{"compound": "dehydrated amorphous SiO2 with strained, exposed Si sites and 1.4 free OH/nm²", "system": "C atom (bonded to H and 2 C; one of 5 alike) of intact adsorbed aniline, 0.69 nm⁻² coverage", "method": "HSE06 ΔSCF on r²SCAN+rVV10 geometries", "remark": "not checked against measurements; one small patch, and a learned potential made the glass; the surface is metastable, as it has a lower form", "C 1s BE shift vs. C bound to H and 2 C in aniline vapor, averaged over 5 such atoms [eV]": 0.75}
{"compound": "HfO2(001) (monoclinic, hydroxylated, bridging OH at 7.6 nm⁻²)", "system": "C atom (in C7H12HfNO; bonded to H, 2 C and Hf; one of 5 alike) of the adsorbed product of the step O-Hf(C5H5)(NMe2)2* + H2O → O-Hf(C5H5)(NMe2)(OH)* + HNMe2 (earlier: HfCp(NMe2)3 binds at O-H and loses NMe2 as HNMe2), 0.95 nm⁻² coverage", "method": "HSE06 ΔSCF on r²SCAN+rVV10 geometries", "remark": "not checked against measurements; the product may have lower forms", "C 1s binding energy shift relative to C bonded to H, 2 C and Hf in gas-phase HfCp(NMe2)3 [eV]": 0.04}